formula & space group & method & volume-specific absorption cross-section σ_abs/V of a small sphere in H₂O (400–700 nm) [μm²/μm³] & volume-specific absorption cross-section σ_abs/V of a small sphere in H₂O (700–1350 nm) [μm²/μm³] \\
\hline
Mg4HfAu5 & P4/mmm, #123 & r2SCAN meta-GGA & 16 & 2.9 \\
LaMgNi2 & P63/mmc, #194 & r2SCAN meta-GGA & 19 & 6.0 \\
Sc2Pt4GaAl & P4/mmm, #123 & r2SCAN meta-GGA & 29 & 2.8 \\
Ge2TeSe & Pm, #6 & r2SCAN+rVV10 & 10 & 1.7 \\
Hf2IrN2 & I4/mmm, #139 & r2SCAN meta-GGA & 14 & 9.7 \\
La3Rh2In4 & P-6, #174 & r2SCAN meta-GGA & 15 & 5.2 \\
Ti6BeSb2 & P-62m, #189 & r2SCAN meta-GGA & 14 & 4.6 \\
La3Ag2Al & P4/mmm, #123 & r2SCAN meta-GGA & 21 & 4.9 \\
Li4Cu3AcF12 & Im-3, #204 & r2SCAN+U & 0.04 & 0.00 \\
Ag6Zn5Sn & P2/m, #10 & r2SCAN meta-GGA & 13 & 2.3 \\
Y2MgRu5Si2 & P4/mbm, #127 & r2SCAN meta-GGA & 15 & 7.9 \\
TaFeNiIr & Pmmm, #47 & r2SCAN meta-GGA & 7.4 & 3.0 \\